Simulation summary

compound	case	theory	remark	thermodynamic charge transition level ε(0/-1) relative to the valence band maximum of monolayer WS$_{2}$ [eV]
S vacancy near the a-HfO$_{2}$/monolayer-WS$_{2}$ interface	z = 1.5 Å into the WS$_{2}$ monolayer, with z = 0 at interface 1	r²SCAN+rVV10	one site in one model; the same calculation in HSE06 missed its lab check	1.34